r2SCAN+rVV10 gives PdInGaTe4 (I-4) a net magnetization of 0.00 μB per atom.

r2SCAN+D4 gives Br6ScY (R3, No. 146) a net magnetization of 0.00 μB per atom.

DFT-PBEsol predicts that NaO6W2 (I4/mmm, No. 139) has a net magnetization of 0.00 μB per atom.

DFT-r2SCAN gives RbMoB3O8 (P1) a net magnetization of 0.00 μB per atom.

r2SCAN+rVV10 predicts that Tl2PtSiS4 (I4/mcm) has a net magnetization of 0.00 μB per atom.

r2SCAN+D4 gives AuBrH3N (P2_1/m, No. 11) a net magnetization of 0.00 μB per atom.

DFT-r2SCAN gives Ge3Na2P3 (C2/m, No. 12) a net magnetization of 0.00 μB per atom.

DFT-HSE06 gives ClOTl3 (R-3, No. 148) a net magnetization of 0.00 μB per atom.

DFT-HSE06 gives C2InNaO6 (Pbca, No. 61) a net magnetization of 0.00 μB per atom.

DFT-r2SCAN predicts that Ag2Ra (I4_1/amd, No. 141) has a net magnetization of 0.00 μB per atom.

DFT-r2SCAN gives HfS2 (P-3m1, No. 164) a net magnetization of 0.00 μB per atom.

DFT-HSE06 gives NaSi2N3 (Cmc21) a net magnetization of 0.00 μB per atom.